Simulation summary

Q: What does DFT (PBE) give for orthorhombic intermetallic RhCo$_{2}$Ni [#25]?
A: The energy of formation is 0.0 eV per atom.

Task: estimate the PET-OMAD-S (machine-learned potential) result for orthorhombic In$_{2}$AlPSb$_{2}$ [#44].
Answer: energy of formation -0.1 eV per atom

Q: What does DFT (PBEsol) give for trigonal titanium molybdenum nitride TiMoN$_{2}$ [#156] (remark: doubtful: it includes the strain energy of another functional's geometry)?
A: The energy of formation is -1.2 eV per atom.

Q: What does DFT (r2SCAN) give for monoclinic GeSiS$_{2}$Se$_{2}$ [#5] (ordered C2 structure with 50% unlike-atom pairs)?
A: The energy of formation is -0.5 eV per atom.

Q: What does DFT (PBE) give for L11 PtCu [R-3m]?
A: The energy of formation is -0.2 eV per atom.

Q: What does DFT (PBEsol) give for cubic CoGe$_{2}$TeO$_{6}$ [#225] (remark: doubtful: it includes the strain energy of another functional's geometry)?
A: The energy of formation is -0.7 eV per atom.

Q: What does DFT (PBEsol) give for monoclinic intermetallic Ru$_{5}$Cu$_{2}$Al$_{3}$ [#10]?
A: The energy of formation is -0.2 eV per atom.

Q: What does DFT-LDA give for a two-dimensional crystal of LaI$_{2}$ (lanthanum diiodide)?
A: The energy of formation is -1.8 eV per atom.